First-principles data

Sr2GaGeAs (P21/m) / r2SCAN+rVV10 / elastic modulus c46 -2.9 GPa
Ca4GeBr4 (C2/m, #12) / r2SCAN+rVV10 / electron effective mass m* 0.51 m_0